DFT results

With AM05, we obtain for orthorhombic Pt2SiGe in Pmc21 (remark: doubtful: it includes the strain energy of another functional's geometry) an E_mix (ref. PtSi and PtGe, both Pnma) of 16.43 meV per atom.